Calculated properties

Q: What does r2SCAN+rVV10 give for the band of the antisymmetric Hf-Cl stretch of Cl bonded to Hf (one mode per cell) at the reacting site after the step N-H* + HfCl4 → N-HfCl3* + HCl on NH₂-functionalized (101) face of α-cristobalite SiO₂ (4.9 groups/nm²) (cell covering 1.6 square nanometres) (remark: one of several forms of this termination; the product may have lower forms)?
A: The d_avg of the bonds involved in the stretching mode is 2.414 angstrom and the longitudinal interatomic force constant (Cartesian IFC) of the bond is 8.7 eV/Å².

Q: What does rev-vdW-DF2 give for the band of the Si-H stretch of SiH bonded to three Si (2 modes per cell) at the reacting site before the step SiH2CH3* → SiH* + CH4(g) (at two bonded surface atoms (Si-SiH2CH3 and Si-H)) on Si(110) with adsorbed H covering the rest of the surface (cell covering 1.3 square nanometres)?
A: The d_avg of the bonds involved in the stretching mode is 1.506 angstrom.